Calculated properties

* RbTlPdBr4 (space group Pmmm): r²SCAN+rVV10 ∂Eg/∂p -158 meV/GPa, theoretical band-gap deformation potential dE_g/d ln V 2.48 eV, theoretical volume deformation potential of the minimum direct band gap 2.45 eV, incompressibility K 15.7 GPa